Computed values

r2SCAN+rVV10 run on MnTe₂ (manganese ditelluride) [Fd3̄m] finished: ρ = 6.333 g/cm^3, mean nearest-neighbor separation = 2.708 angstrom, unit cell dimension a = 10.92 angstrom, shortest Mn–X distance (X any atom) = 2.708 angstrom [expt.: MnTe2 (Pa-3): density 6.15 g/cm³ (from lattice constant)]
r²SCAN run on Ta6FeSb2 [P-62m] finished: ρ = 14.27 g/cm^3, mean nearest-neighbor separation = 2.681 angstrom, unit cell dimension a = 7.340 angstrom, c lattice constant = 3.453 angstrom, average distance from the Ta site to the atoms in its nearest-neighbour shell = 2.980 angstrom